Computed values

We ran r²SCAN with HSE06 band edges on Ge on Si's site in Be2GeSiP4 in I-4 (in the growth that favours it most) and found that its defect formation energy E^f for a mid-gap Fermi level is 0.04 eV.
We ran r²SCAN with HSE06 band edges on tellurium at the antimony position in iridium antimonide (IrSb2) in #14 (4e Wyckoff site, (x, y, z) = (0.16, 0.64, 0.32)) (remark: further charges may be stable) and found that its ZPL energy for hole capture by the -1 charge state is 0.47 eV, its reorganisation energy λ for hole capture by a centre of charge -1 is 0.18 eV, its mean phonon energy of the q → q + 1 hole-capture transition with q = -1 is 14 meV, its lower limit on the Huang–Rhys factor for hole capture by a center of charge -1 is 13.4, its classical barrier for nonradiative hole capture in charge state -1 is 0.11 eV and its emission peak energy for radiative hole capture in charge state -1 is 0.29 eV.